Calculated properties

Pt6MoMg [P4/mmm, tetragonal] / TASK / D(E) averaged from about 0.4 eV below to about 0.4 eV above E_F 0.619 states/eV per atom
LaPt4Zn6 [P-6m2] / rev-vdW-DF2 / D(E) averaged from about 0.4 eV below to about 0.4 eV above E_F 0.359 states/eV per atom
AgIrMo5Ti [Pmm2, orthorhombic], Cd_{Ag}, substituted fraction x = 1/4 / DFT-PBEsol / D(E) averaged from about 0.4 eV below to about 0.4 eV above E_F 0.992 states/eV per atom
Sc3Cu2Zn3 [P-62m], Hg substituting for Zn, 1 in 9 / DFT-r2SCAN / D(E) averaged from about 0.4 eV below to about 0.4 eV above E_F 0.734 states/eV per atom
Al3Ir2La [Cmcm, orthorhombic], Al_{i} (q = 0), supercell of 24 atoms / SOGGA / D(E) averaged from about 0.4 eV below to about 0.4 eV above E_F 0.430 states/eV per atom
Ti3C2Si [P63/mmc], Nb substituting for Si, 1 in 8 / DFT-PBEsol / D(E) averaged from about 0.4 eV below to about 0.4 eV above E_F 0.356 states/eV per atom
Sn4TaS5Se5 [Cm, monoclinic] / HSE06+D3(BJ) / D(E) averaged from about 0.4 eV below to about 0.4 eV above E_F 0.095 states/eV per atom
Rh3ScY2 [P4/mmm, tetragonal] / DFT (LDA) / D(E) averaged from about 0.4 eV below to about 0.4 eV above E_F 0.489 states/eV per atom
Y3LaAs4 [Cmmm, orthorhombic], La_{Y} (q = 0) (site 1 of 2), supercell of 32 atoms / DFT-r2SCAN / D(E) averaged from about 0.4 eV below to about 0.4 eV above E_F 0.086 states/eV per atom
Co2RhTa [P4/mmm, tetragonal], Ni_{Rh}, 12.5% Ni-doped / DFT-r2SCAN / D(E) averaged from about 0.4 eV below to about 0.4 eV above E_F 0.771 states/eV per atom
ZnLi3Ru2Zr6 [I4mm, tetragonal] / DFT-r2SCAN / D(E) averaged from about 0.4 eV below to about 0.4 eV above E_F 0.849 states/eV per atom / G_H 39.19 GPa / VRH-averaged elastic modulus E 103.0 GPa / mixing enthalpy with respect to P4/mmm Zr3RuZn2 and P4/mmm Zr3RuLi2 -18.53 meV atom⁻¹ / ν (Hill average) 0.314 / polycrystalline longitudinal sound velocity 4.760 km/s
ZrRhNiIn [F-43m], Ag substituting for In, 1 in 8 / DFT-PBEsol / D(E) averaged from about 0.4 eV below to about 0.4 eV above E_F 0.762 states/eV per atom
Co5Pd3 [I4/mmm], Ni substituting for Co (next to 8 Co and 4 Pd), 20% Ni / rev-vdW-DF2 / D(E) averaged from about 0.4 eV below to about 0.4 eV above E_F 1.217 states/eV per atom / spin polarization ratio near the Fermi energy -72.23 % / total spin magnetic moment of the cell 8.874 μB / largest local magnetic moment (spin contribution) 1.791 μB
Ru2YGeC [Cmcm, orthorhombic], La_{Y}, 16.7% La-doped / DFT-HSE06 / D(E) averaged from about 0.4 eV below to about 0.4 eV above E_F 0.417 states/eV per atom
Sn4PdPtCa2 [Amm2, orthorhombic], V_{Pd} (q = 0), supercell of 32 atoms / MS-PBEl / D(E) averaged from about 0.4 eV below to about 0.4 eV above E_F 0.357 states/eV per atom
A15 Nb3Si, Re_{Nb}, substituted fraction x = 1/24 / DFT (LDA) / D(E) averaged from about 0.4 eV below to about 0.4 eV above E_F 1.013 states/eV per atom